Calculated properties

| crystal | system | functional | remark | removal energy (at the easiest site found, with any ligands taken from the surface) [eV] |
|---|---|---|---|---|
| mixed H/Br-terminated Si(110), made from the one-H-per-top-Si-atom surface by replacing 0.8 H per nm² with Br | removal of one surface atom as SiBr(g), 1.25 nm^2 surface supercell | r2SCAN+rVV10 | not checked against measurements; an upper bound | 5.72 |